DFT results

crystal  symmetry  functional  calculated band gap [eV]
rhombohedral EuUO4  R-3m  r2SCAN  0.00
tetragonal MgAg5Zn  P4/mmm  r2SCAN  0.00
monoclinic BaGe7N10  Pc  HSE06  3.82
orthorhombic Cs2PtCl3F  Amm2  HSE06  3.72
orthorhombic Sr3LaAl3TaO12  Cmmm  r2SCAN  0.00
monoclinic Ca2V(HPO4)2(PO4)·H2O  C2/c  HSE06  3.37
CsNaV2Br8  R-3  r²SCAN+U+rVV10  2.04
hexagonal Rb2Ni3S4  P63/mmc  HSE06  2.29